{"formula": "NaSn2Se3", "sg": "C2/m", "xc": "r2SCAN+rVV10", "bulk modulus B_0 [GPa]": 46}
{"formula": "(2 1 1)-oriented HfNi4As2 surface", "sg": "P42/mnm", "xc": "learned potential, on a structure that it relaxed and DFT didn't", "E_ads(N) from an ML potential on its own relaxed geometry without DFT relaxation [eV]": -0.45}
{"formula": "Sc2Hf3Ge4", "sg": "Pnma", "xc": "r2SCAN+rVV10", "volume [Å^3/atom]": 19.1}
{"formula": "Tb2Ir2Ge", "sg": "C2/c", "case": "(11-1) surface", "xc": "r2SCAN meta-GGA", "E_surf [J/m^2]": 1.27}
{"formula": "(0 0 1)-oriented Pb4(CO3)I6·H2O surface", "sg": "P21/m", "xc": "HSE06, with the vacuum from r2SCAN+rVV10", "ionisation potential at the HSE06 level [eV]": 5.87, "electron affinity χ calculated with HSE06 [eV]": 3.01}
{"formula": "inverse spinel magnesium indium oxide", "sg": "Imma", "xc": "G₀W₀@r2SCAN", "one-shot GW band gap [eV]": 3.56}
{"formula": "BaZnSiO4", "sg": "P63", "case": "(10-10) surface", "xc": "r2SCAN meta-GGA", "VBM depth below vacuum [eV]": 6.06}
{"formula": "(21-30)-oriented stillwellite-type BaBAsO5 surface", "xc": "r2SCAN meta-GGA", "E_surf [J/m^2]": 0.63}
{"formula": "ZrNiZn4", "sg": "Pmma", "xc": "r2SCAN meta-GGA", "bulk modulus B_0 [GPa]": 123}
{"formula": "Ru36O", "sg": "P3m1", "case": "without spin polarization", "xc": "r2SCAN meta-GGA", "ρ [g/cm^3]": 12.22, "E_coh [eV per atom]": 6.17, "electronic density of states at the Fermi level N(E_F) [per eV per atom]": 0.747}
{"formula": "NaCN2H (sodium hydrogen cyanamide)", "sg": "Pbcm", "xc": "r2SCAN meta-GGA", "degree of elongation of the equilibrium particle shape": 1.67, "flatness of the Wulff construction": 1.02, "proportion of the equilibrium particle surface occupied by the dominant facet type [%]": 26, "Wulff-averaged surface energy [J/m^2]": 0.29, "formation energy E_f of 5 nm NPs [eV per atom]": -0.321, "Wadell sphericity of the Wulff polyhedron": 0.906}
{"formula": "Sc17RuMo3O36", "sg": "P1", "xc": "r2SCAN meta-GGA", "remark": "the magnetic order is undecided", "magnetic moment [μB per atom]": 0.05}
{"formula": "HoHfGe", "sg": "P4/nmm", "xc": "DFT-LDA", "volume [Å^3/atom]": 21.1}
{"formula": "RuGa2", "sg": "Fddd", "xc": "G₀W₀@r2SCAN", "one-shot GW band gap [eV]": 0.56, "experimental value": "band gap = 0.42 eV (thermal gap)"}
{"formula": "FeTiSbO6", "sg": "P42nm", "xc": "r2SCAN+U", "magnetic moment [μB per atom]": 0.00}
{"formula": "(2 2 1)-oriented CoPt3 surface", "sg": "Pm-3m", "xc": "r2SCAN meta-GGA", "vacuum work function [eV]": 5.08}